Sr2AgMg (space group P4/mmm) by MS2 (remark: doubtful) => average Fermi velocity 4.035 10⁵ m/s
PtCd (space group P4/nmm) by r2SCAN+SOC (remark: doubtful) => average Fermi velocity 6.671 10⁵ m/s